Simulation summary

C1 Ga1 Hf1 Ta1 [P-3m1, no. 164] by r²SCAN+SOC → formation energy -0.73 eV per atom
Br2 H4 Mg1 O2 [C2/m, no. 12] by HSE → calculated smallest direct gap 5.694 eV
Bi2 Ga1 In1 [R3m, no. 160] by GGA-PBEsol → calculated band gap 0.00 eV
Al1 Ga4 In2 P7 [Imm2, no. 44], -1% uniaxial strain along [100] by PET-MAD-S 1.6 (machine-learned potential) → volume 21.6 Å³ per atom
As2 Mg4 P1 Rb1 [P4/mmm, no. 123] by r²SCAN (remark: without LO-TO splitting) → highest zone-center phonon frequency 327 cm⁻¹
C1 Sc2 Ti1 Zn1 [P4/mmm, no. 123] by r²SCAN → formation energy -0.55 eV per atom
Tl2CdZnF6 [P4/mmm] by r²SCAN (remark: doubtful) → hole mass (harmonic mean over directions) 0.915 m_e
Br2 Gd1 H1 [P6$_{3}$/mmc, no. 194], on the lattice of ErHBr2 by HSE06+D3(BJ) → calculated band gap 4.09 eV
Co2 Ni1 Sn2 [P3m1, no. 156] by OFR2 → volume 14.9 Å³ per atom
La2AgSn3 [Cm] by GGA-PBEsol (remark: without LO-TO splitting) → highest zone-center phonon frequency 171 cm⁻¹
Cd3 Mg2 S5 [Imm2, no. 44], +2% biaxial strain in the (100) plane, other dimensions held by GGA-PBEsol → energy relative to the unstrained cell 7.628 meV/atom, mean in-plane stress, positive in tension 2.471 GPa
Ge1 Li2 Pb1 S3 Se1 [Cm, no. 8] by r²SCAN → lattice constant a 8.008 Å, lattice constant b 9.244 Å, lattice constant c 6.136 Å, density 4.465 g/cm³, mean distance to the nearest neighbour 2.376 Å, β of the conventional cell 129.9 °
full-Heusler TaFe2Al [Fm-3m], +1.6% biaxial strain in the (110) plane by r²SCAN → density 10.28 g/cm³, mean distance to the nearest neighbour 2.538 Å, shortest distance from Ta to its first shell of neighbours 2.540 Å, longest distance from Ta to its first shell of neighbours 2.580 Å, strain normal to the (110) plane -0.925 %
Sb1 Sc2 Se1 [P4/mmm, no. 123] by LDA → volume 21.4 Å³ per atom
Ca2 Ge3 In4 Si1 [Cm, no. 8] by r²SCAN → calculated band gap 0.00 eV
SiH3I [Pmn21], at 4.5 GPa by HSE06+D3 → lattice constant a 6.381 Å, lattice constant b 5.666 Å, lattice constant c 4.046 Å, density 3.588 g/cm³, mean distance to the nearest neighbour 1.661 Å, shortest distance from H to its first shell of neighbours 1.470 Å
CuBi2ReO6 [C2/m] by PET-OMat-S (machine-learned potential) → volume 13.7 Å³ per atom
Cu1 Ga1 Sn1 [Fmmm, no. 69] by GGA-PBEsol → formation energy -0.01 eV per atom
half-Heusler TiPtGe [F-43m], at 3 GPa by r²SCAN → lowest optical phonon at the zone centre (negative if imaginary) 203.8 cm⁻¹, mean lattice thermal conductivity at 300 K 30.27 W/(m K), mean lattice thermal conductivity at 300 K with a single isotope of each element 31.27 W/(m K)
CsCl-type PdAl, +1.2% biaxial strain in the (001) plane by GGA-PBEsol (remark: doubtful: the k-mesh, or the interpolation on it, may be too coarse) → volume 14.2 Å³ per atom
Li1 O1 Rb1 [P4/nmm, no. 129] by GGA-PBEsol → formation energy -1.42 eV per atom
Cr3 Ge1 [Pm-3n, no. 223] by GGA-PBEsol → density of states within about 0.2 eV of the Fermi level 0.752 states/eV per atom
Ge1 Te1 Ti1 [P4/nmm, no. 129] by MACE-MPA-0 (machine-learned potential) → lowest optical phonon at the zone centre (negative if imaginary) 103.4 cm⁻¹
Mo1 Nb2 O8 [Cm, no. 8] by mBEEF → formation energy -2.65 eV per atom